Simulation summary

Compound & Symmetry & Case & Theory & Remark & Result \\
\hline
bixbyite In2O3 & - & O self-interstitial, charge +1, spin 1/2, about C1 symmetry, nucleus: In with 6 O at 2.16 to 2.23 Å, 4.69 Å from the atom with the most spin & r2SCAN on HSE06 geometries & - & quadrupolar coupling constant CQ of ¹¹⁵In 140 MHz; local spin population from Voronoi analysis 0.000 electrons \\
InGaZnO4 & P2/m, monoclinic & In vacancy, Ga and Zn ordered in rows, charge -1, spin 1, on the In site with 6 O at a mean 2.19 Å, about C2h symmetry, nucleus: In with 6 O at 2.15 to 2.21 Å, 3.82 Å from the atom with the most spin, mean of 2 alike & DFT-HSE06 & this charge is never the stable one & quadrupolar coupling constant CQ of ¹¹⁵In 148 MHz; asymmetry parameter η 0.76; local spin population from Voronoi analysis 0.000 electrons \\